r2SCAN+rVV10//rev-vdW-DF2 gives CH3Br* → CH3* + Br* on Si-terminated TiSi(210) (b < c < a) (remark: the same calculation in rev-vdW-DF2 missed its lab check) a forward barrier Ea,fwd, referenced to the adsorbed reactant of 0.88 eV and a transition-state energy relative to the gas-phase reactant of 0.04 eV.

hybrid DFT (HSE06) gives a doubly H-occupied O vacancy in amorphous indium gallium zinc oxide (In:Ga:Zn = 3:1:2) (site-averaged) (remark: a learned potential made the glass; not checked against measurements) a reaction energy per H for filling the vacancy from H2 gas (negative = favorable), charge state 0 when empty and 0 when filled, Fermi level at the CBM of 0.33 eV and a reaction energy per H for filling the vacancy from H2 gas (negative = favorable), charge state +2 when empty and 0 when filled, Fermi level at the CBM of 0.34 eV.

DFT (r2SCAN) gives an O atom (bonded to 1 In and 3 Zn; 3.81 Å from the defect) at interstitial H (charge +1; as a hydroxyl; nearest metals Zn at 2.5 Å, Zn at 2.5 Å, Zn at 2.6 Å, Zn at 2.6 Å and Zn at 2.6 Å) in non-crystalline In-Zn oxide of metal composition In:Zn = 1:3 (remark: not checked against measurements; a learned potential made the glass; includes a lasting rearrangement of the glass; without the cell's charged background, about 0.2 eV higher per unit of positive charge; with the core hole its sign may differ) an O 1s binding energy shift in the initial-state approximation, relative to the O mean in the pristine film of 0.00 eV and an initial-state O 1s core-level binding energy shift relative to the same atom in the defect-free structure of 0.04 eV.

r2SCAN-D4//ωB97X-D3(BJ) gives the gas-phase dissociative electron attachment e⁻ + Si(nBu)Cl2 → Si(nBu)Cl⁻ + Cl (remark: not checked against measurements) a thermochemical reaction threshold ΔE(0 K) of 2.62 eV.

PBEsol on r2SCAN+rVV10 geometries gives free-standing wz-AlN(0001) (bulk space group P6_3mc, thickness of 6 cation layers) (2×2 surface unit cell (33 Å²) with 2 each of NH2⁻ and H⁺ adsorbed on the positive and negative sides, respectively) (remark: not checked against measurements; unsure, as the film's gap is nearly or fully closed in r2SCAN+rVV10; sensitive to the arrangement of H) a vacuum level difference between the polar faces (positive minus negative) of -3.26 eV.

ωB97X-D3(BJ) gives gaseous GaCl2(OSiH3)⁺ (doublet, cation of: dichloro(siloxo)gallium) a ZPVE of 0.838 eV, a minimum harmonic frequency ω_min of 72 cm-1 and a highest normal-mode frequency (harmonic) of 2346 cm-1.

RPBE//rev-vdW-DF2 gives an adlayer of NH3 on Si-terminated ZrSi2(021) (axes c < a < b) (0.92 nm² cell) (remark: not checked against measurements) an integral adsorption energy per adsorbate at 1.1 nm⁻² (negative if bound) of -0.51 eV, an integral adsorption energy per adsorbate at 2.2 nm⁻² (negative if bound) of -0.41 eV, an integral adsorption energy per adsorbate at 3.3 nm⁻² (negative if bound) of -0.29 eV, an integral adsorption energy per adsorbate at 4.4 nm⁻² (negative if bound) of -0.20 eV, an integral adsorption energy per adsorbate at 5.5 nm⁻² (negative if bound) of -0.09 eV and an integral adsorption energy per adsorbate at 6.6 nm⁻² (negative if bound) of 0.00 eV.

RPBE gives GaAs (F-43m) (in compression along [100], other stresses relaxed) a compressive true stress σ_true at 0.8% compressive strain of 0.58 GPa, a compressive true stress σ_true at 2% compressive strain of 1.40 GPa, a compressive true stress σ_true at 4% compressive strain of 2.73 GPa, a compressive true stress σ_true at 6% compressive strain of 3.94 GPa, a compressive true stress σ_true at 8% compressive strain of 5.05 GPa and a compressive true stress σ_true at 10% compressive strain of 5.95 GPa.

r2SCAN with half a core hole gives an O atom (neighbours Zn at 1.84 Å (which has 4 O), In at 2.09 Å (5 O), In at 2.14 Å (5 O); 2.79 Å from the defect) at an O vacancy (charge +2; the missing O was bonded to 1 Ga and 3 Zn; nearest metals Zn at 1.8 Å, Ga at 2.0 Å, Zn at 2.8 Å, Zn at 2.8 Å and In at 3.5 Å) in amorphous InGaZnO4 with a low mass density of 5.24 g cm⁻³ (spectral broadening 1 eV, measured ZnO peak used as the energy calibration standard) (remark: such values missed their lab check; a learned potential made the glass; includes a lasting rearrangement of the glass) a photon energy of the 5th of 5 absorption maxima at the oxygen K edge of 547.0 eV.

r2SCAN+rVV10 gives an anti-aligned HfS2 bilayer in the AbC AcB registry (under +4% biaxial strain, stacking listed bottom to top, anions in uppercase) (remark: not checked against measurements) a spacing of the atomic planes bounding the van der Waals gap of 3.096 Å, an electrostatic potential offset between vacuum plateaus (top minus bottom) of -4.6 mV, an interlayer shear mode of rigid layers of 13.6 cm-1, a LB mode frequency (rigid-layer approximation) of 30.1 cm-1, a ⟨φ⟩_top − ⟨φ⟩_bottom (layer averages of the electrostatic potential at the atoms) of -8.2 mV and an interlayer charge transfer (electrons moved from the lower to the upper layer) of 0.01 ×10¹² cm⁻².

RPBE//rev-vdW-DF2 gives the elementary step SiHCl* + * → SiH* + Cl* on tetragonal WSi2(112) with Si termination (remark: not checked against measurements) a ΔE_rxn (species adsorbed separately) of -0.35 eV.

DFT (r2SCAN) gives indium(III) phosphide (F-43m) (under equibiaxial tensile strain in the (100) plane, relaxed along the normal) a frequency of the softest non-translational phonon mode in a small supercell under 20% biaxial strain (negative values denote imaginary modes) of 1.35 THz.

r2SCAN+rVV10 gives a slab model of the orthorhombic Pca21 Hf0.5Zr0.5O2 (001) surface (free-standing, 8 cation layers) (Ps along c, interleaved Hf and Zr atomic layers, each surface carrying 2 H2O and the positive one donating 1 H⁺ to the negative one, counts per 26 Å² cell) (remark: not checked against measurements) a cation interlayer distance d_1,2, counted from the positive polar face of 2.524 Å, a cation interlayer distance d_2,3, counted from the positive polar face of 2.518 Å, a cation interlayer distance d_3,4, counted from the positive polar face of 2.527 Å, a cation interlayer distance d_4,5, counted from the positive polar face of 2.528 Å, a cation interlayer distance d_5,6, counted from the positive polar face of 2.527 Å and a cation interlayer distance d_6,7, counted from the positive polar face of 2.535 Å.

rev-vdW-DF2 gives the band of the bend of OH bonded to two Ga (mixed with the bend of OH bonded to Ga; the 4th highest in wavenumber of 6 such; 2 modes per cell) on hydroxylated β-Ga2O3(010), with 5.8 terminal OH and 5.8 bridging OH per nm² (1.4 nm² cell) (remark: such values missed their lab check in r2SCAN+rVV10) an intensity-weighted harmonic frequency ΣI_iω_i/ΣI_i of 1052 cm-1.

vdW-DF2 predicts that SiMe3(NHSiMe3) adsorbed on TiN(111), with a full layer of O in the places of the next N, and H on one O in three (coverage 0.62 per nm², intact) (remark: not checked against measurements; an idealized termination) has a ΔE_ads (negative means binding) of -0.89 eV.

HSE06 ΔSCF on r2SCAN+rVV10 geometries predicts that a Si atom (in ClH2Si; bonded to 2 H and Cl, and to N of the surface) of the adsorbed product of the step N-H* + SiH2Cl2 → N-SiH2Cl* + HCl on Si3N4(0001) (β phase, NH2: 6.0 nm⁻², NH: 6.0 nm⁻²) (surface coverage 0.67 nm⁻²) (remark: not checked against measurements; the product may have lower forms) has a Si 2p3/2 core-level shift relative to Si bonded to 2 H and 2 Cl in gas-phase SiH2Cl2 of -2.92 eV.

ωB97M-V/C-PCM//B3LYP-D4 predicts that aqueous acid attack by H3O⁺ on cluster-modeled low-k organosilicate (Si(CH3)(OH)2-OSi(OH)3) with hydrolytic Si-O bond rupture (3 additional explicit H₂O, etchant at 1 mol L⁻¹, associative reaction path) (remark: this method missed its lab check; the change with temperature is unreliable; probably too high, as the hydronium must stay beside the bond) has a log10 of the reaction rate per bond in 1/s from the Eyring equation at 80 °C with 1 M etchant of -3.5 and a log10 of the reaction rate per bond in 1/s from the Eyring equation at 160 °C with 1 M etchant of -2.4.

ωB97M-V//r2SCAN+rVV10 predicts that the reaction [C4H9O3P]H* + Hf(NMe2)4 → [C4H9O3P]Hf(NMe2)3* + HNMe2 (Hf(NMe2)4 = tetrakis(dimethylamido)hafnium) at a full inhibitor layer of butylphosphonic acid (bound by BuPO3H2 + OH* → PC4H10O3* + H2O; 4.7 per nm²) on amorphous Ta2O5 with 4.7 OH per nm² (1.27 nm² cell) (remark: not checked against measurements; one patch of a glass that a learned potential made; the separated products may be too high; the slab has a lower form) has an energy of the separated products relative to the separated reactants of -0.16 eV.

HSE06 + Boltzmann transport with a constant relaxation time predicts that LaI2 (I4/mmm) (r2SCAN structure) (remark: the same calculation in r2SCAN missed its lab check on Hall coefficients for a constant mean free path; without dispersion, so weakly bound layers or chains may lie too far apart; the mean Hall coefficient's sign depends on the scattering that is assumed; so anisotropic that a polycrystal's value can lie far from the mean; numerically unsure, as it hardly conducts in one direction) has a normal Hall coefficient at 295 K (low field along a, negative for n-type conduction) of -4.58 ×10⁻¹⁰ m³/C, a low-field ordinary RH (295 K, H ∥ c) of 7.79 ×10⁻¹⁰ m³/C and an ordinary ⟨RH⟩ (295 K, B → 0, orientation average) of -0.455 ×10⁻¹⁰ m³/C.

optB88-vdW//PBE0-D3(BJ) gives the gas-phase reaction Ru(EtCp)(dmpd) → Ru(EtCp) + dmpd (dmpd: 2,4-dimethylpentadienyl) (remark: not checked against measurements) a ΔrH(298 K) of 495.2 kJ mol⁻¹.

DFT-LDA predicts that Ta/N co-doped Hf0.5Zr0.5O2 (antipolar o-phase, Pbca, 3.12% Ta on cation sites, 1.56% N on anion sites) (no applied stress, one SQS realization with cell contents Zr16Hf15TaO63N) (remark: not checked against measurements) has an energy relative to the polar orthorhombic Pca2_1 phase of -14.3 meV per formula unit.

RPBE//r2SCAN+rVV10 gives the etch step (*Si)SiF3 + HCl(g) → *SiH + SiClF3(g) (HCl breaking the last Si-Si back bond; once the site has reacted with 2 F2) on dimerized Si(100)-(2×1) with one terminal Si-F bond per dimer atom (periodic slab with a lateral area of 1.18 nm²) (remark: r2SCAN+rVV10 missed its lab check on barriers) a barrier height ΔE‡ above the adsorbed pre-reaction complex of 2.00 eV, a ΔETS vs. isolated reactants of 2.13 eV and an overall barrier height (greatest energy of any state above any preceding one, desorption steps included) of 2.13 eV.

DLPNO-CCSD(T)/CBS//B3LYP-D4 plus ωB97M-V/SMD solvation with no outer waters predicts that the aqueous equilibrium [Au(H2O)2]⁺ + NH2OH ⇌ [Au(NH2OH)(H2O)]⁺ + H2O (ligand, in any protonation state: hydroxylamine) (remark: the same calculation in ωB97M-V/SMD missed its lab check; the method's mean absolute error on like measurements is 9.5 log units) has a decadic logarithm of the complexation constant at 25 °C of 11.6.

r2SCAN+rVV10 on rescaled rev-vdW-DF2 geometries gives inward diffusion of H at the ferromagnetic Ni(111) surface (H areal density 2.1 nm⁻², from the energetically preferred site in the top 2.15 Å to that 2.15–4.3 Å below the surface) an overall ΔE‡ (no ZPE correction) of 0.51 eV.